DFT results

bare Mo(110), C atom (bonded to H and 2 C, and to 2 Mo of the surface; one of 2 alike) of intact adsorbed RuCp2, coverage 0.89 per nm² by r2SCAN ΔSCF on r2SCAN+rVV10 geometries (remark: not checked against measurements; partly dissociated, with a bond stretched by over 18%) -> vacuum-referenced C 1s binding-energy shift (work function of the adsorbate-free surface added) vs. C bonded to H, 2 C and Ru in gas-phase bis(cyclopentadienyl)ruthenium -1.34 eV, initial-state part of the C 1s shift (relative to C bonded to H, 2 C and Ru in gaseous RuCp2, after adding the adsorbate-free surface's work function) 1.33 eV, final-state (screening) part of the C 1s shift (relative to C bonded to H, 2 C and Ru in gaseous RuCp2, after adding the adsorbate-free surface's work function) -2.67 eV
α-cristobalite SiO2(101) with 4.9 single silanols per nm², C atom (in C10H16, which has no bond to the surface; bonded to 3 C; one of 4 alike) of reacted Sr(C5Me5)2 (split into C10H15Sr (on O) and C10H16 (with H from the slab, with no bond to the surface)), coverage 0.61 per nm² by HSE06 ΔSCF on r2SCAN+rVV10 geometries (remark: not checked against measurements; other products may be lower) -> core-level C 1s binding-energy shift (relative to C bonded to 3 C and Sr in gaseous Sr(C5Me5)2) 0.78 eV
a-HfO2 with F coverage of 6.7 nm⁻², C atom (bonded to 2 H, C and S) of intact adsorbed EtSH, coverage 0.84 per nm² by r2SCAN ΔSCF on r2SCAN+rVV10 geometries (remark: not checked against measurements; one small patch, and a learned potential made the glass; the surface is metastable, as it has a lower form) -> ΔEB(C 1s) vs. C bonded to 2 H, C and S in the free CH3CH2SH molecule -0.06 eV, initial-state part of the C 1s shift (relative to C bonded to 2 H, C and S in gaseous EtSH) 0.97 eV, final-state (screening) part of the C 1s shift (relative to C bonded to 2 H, C and S in gaseous EtSH) -1.03 eV
clean diamond C(100)(2×1), symmetric-dimer reconstruction, C atom (bonded to 3 H and C; C-C 1.49 Å) of intact adsorbed acetylacetone (enol), coverage 0.99 per nm² by HSE06 ΔSCF on r2SCAN+rVV10 geometries (remark: not checked against measurements; at best metastable, as a reacted form is lower) -> C 1s chemical shift ΔEb against C with 3 H and one C as neighbours (the heavy one at 1.49 Å) in acetylacetone vapour -0.87 eV
bare Co(0001), C atom (in C11H10Co2O5; bonded to 2 C and 2 Co) of the adsorbed product of the step CCTBA → CO* + C11H10Co2O5* (CCTBA dissociates at its Co-C bond), coverage 1.19 per nm² by PBEsol ΔSCF on r2SCAN+rVV10 geometries (remark: not checked against measurements; the product may have lower forms) -> core-level C 1s binding-energy shift (relative to C bonded to 2 C and 2 Co in gaseous CCTBA, after adding the adsorbate-free surface's work function) -1.61 eV
hydroxylated α-Al2O3(0001) surface with 15.3 bridging OH groups per nm², C atom (bonded to 3 H and C; one of 6 alike) of intact adsorbed In(acac)3, coverage 0.73 per nm² by HSE06 ΔSCF on r2SCAN+rVV10 geometries (remark: not checked against measurements) -> core-level C 1s binding-energy shift (relative to C bonded to 3 H and C in gaseous In(acac)3) -0.86 eV
SiO2-covered 4H-SiC(1-100), C atom (bonded to 4 Si at 1.82 to 2.00 Å; 2.0 Å from the defect's centre; 0.3 Å into the 4H-SiC from the interface) at a Si dangling bond (backed by three C) (charge -1; at the interface) in a stack by r2SCAN ΔSCF on HSE06 geometries (remark: atoms' shifts narrowly missed their lab check; one small model of the interface) -> C 1s CLS vs. the mean BE inside defect-free 4H-SiC -0.85 eV
gaseous dichlorodimethylsilane (SiMe2Cl2), C atom (bonded to 3 H and Si; one of 2 alike), isolated molecule by all-electron r2SCAN ΔSCF on r2SCAN+rVV10 geometries -> C 1s core-level shift with respect to C bound to 4 H atoms in gaseous CH4 -0.31 eV
β-Si3N4(0001) with 6.0 NH2 and 6.0 NH per nm², C atom (in a molecule with no bond to the surface; bonded to H, 2 C and Hf; one of 10 alike) of intact adsorbed HfCp2Cl2, coverage 0.67 per nm² by r2SCAN ΔSCF on r2SCAN+rVV10 geometries (remark: not checked against measurements) -> core-level C 1s binding-energy shift (relative to C bonded to H, 2 C and Hf in gaseous HfCp2Cl2) -1.40 eV, initial-state part of the C 1s shift (relative to C bonded to H, 2 C and Hf in gaseous HfCp2Cl2) -0.55 eV, final-state (screening) part of the C 1s shift (relative to C bonded to H, 2 C and Hf in gaseous HfCp2Cl2) -0.85 eV
ordered Hf0.5Zr0.5O2 in Pc, substitutional C impurity at the O site paired with a substitutional Ti impurity at the Hf site, polar orthorhombic phase, Hf and Zr in alternate (001) planes, charge -2, on the O site with 2 Hf at 2.12 to 2.24 Å and 2 Zr at 2.15 to 2.26 Å, atom: C with 1 Ti at 1.88 Å, 2 Zr at 2.16 to 2.21 Å and 1 Hf at 2.21 Å, part of the defect by PBEsol ΔSCF on r2SCAN geometries (remark: such values missed their lab check) -> C 1s core-level shift with respect to C_O in the -2 charge state 0.48 eV
clean GaAs(110), C atom (in C2H6Al; bonded to 3 H and Al; C-Al 1.97 Å) of the adsorbed product of the step AlMe3 → AlMe2* + Me*, coverage 0.74 per nm² by HSE06 ΔSCF on r2SCAN+rVV10 geometries (remark: not checked against measurements; the product may have lower forms) -> chemical shift of the carbon 1s binding energy relative to carbon bound to 3 H and Al in vapour-phase trimethylaluminium -1.11 eV
hydroxyl-covered monoclinic ZrO2(-111) with a bridging OH density of 4.5 × 10¹⁴ cm⁻², C atom (bonded to 2 H, O and C; one of 4 alike) of intact adsorbed Si(OEt)4, coverage 0.75 per nm² by r2SCAN ΔSCF on r2SCAN+rVV10 geometries (remark: not checked against measurements; a bond of the surface opens) -> core-level C 1s binding-energy shift relative to C bonded to 2 H, O and C in gaseous Si(OEt)4 -0.58 eV, initial-state part of the C 1s shift (relative to C bonded to 2 H, O and C in gaseous Si(OEt)4) 0.64 eV, final-state (screening) part of the C 1s shift (relative to C bonded to 2 H, O and C in gaseous Si(OEt)4) -1.22 eV